DFT results

With r2SCAN+rVV10, we obtain for NH2 on O-precovered Ir(111) (quarter monolayer, fcc hollows, 2×2 periodicity) (coverage 0.98 per nm², intact) a shortest interfacial N-Ir bond, adsorbate N to substrate Ir of 2.05 Å and a largest change in d(N–H) from the free to the adsorbed molecule of -0.011 Å.